DFT results

* Nb₄InSiC₂ [P6̄m2, no. 187], Nbᵢ⁰ defect, simulation box of 32 atoms: r2SCAN+SOC DOS within ~0.4 eV of E_F 0.400 states/eV per atom
* HfZrTaSe₆ (hafnium zirconium tantalum selenide) [R3, no. 146]: r2SCAN+D3(BJ) DOS within ~0.4 eV of E_F 0.384 states/eV per atom, enthalpy of mixing ΔH_mix from the R3̄ end members Zr₂TaSe₆ and Hf₂TaSe₆ -0.164 meV atom⁻¹
* Nb₂In intermetallic [I4/mmm, no. 139], vanadium replacing niobium, 1 in every 18 substituted: HSE12s DOS within ~0.4 eV of E_F 0.594 states/eV per atom
* AuAg intermetallic [P3̄m1, no. 164], v_Au⁰ defect, simulation box of 36 atoms: r2SCAN (remark: doubtful) DOS within ~0.4 eV of E_F 0.310 states/eV per atom